Computed values

[r²SCAN+D3(BJ)] monoclinic NbW3Te8 [Pm]: ΔEf = -0.21 eV/atom